Formula	Symmetry	Method	Result
BaMnPO₄ClF	P2₁/c	r2SCAN+U shifted to the HSE06 gap	refractive index in the long-wavelength limit 1.79; ε∞ 3.22; 589 nm refractive index 1.84; Δn(λ → ∞) 0.111; birefringence at a wavelength of 589 nm 0.155; direct-transition absorption onset at α = 1 × 10⁴ cm⁻¹ 3.03 eV
Cs₂CdBr₄ (cesium tetrabromocadmate)	P2₁/c	r2SCAN+rVV10	hydrostatic pressure coefficient of the energy gap -42.6 meV/GPa; calculated ∂Eg/∂(ln V) 0.55 eV; calculated direct-gap volume deformation potential aV 0.55 eV; inverse volume compressibility 12.9 GPa
Ga₃Y₅	P4/ncc	DFT (r2SCAN)	mean Bader effective charge QB of Y 1.37 e; mean Bader effective charge QB of Ga -2.25 e
CuTiB	Cmcm	DFT (r2SCAN)	absorption cross section per particle volume (C_abs/V) for a small sphere immersed in water, 400 to 700 nm 12 μm²/μm³; absorption cross section per particle volume (C_abs/V) for a small sphere immersed in water, 700 to 1350 nm 4.8 μm²/μm³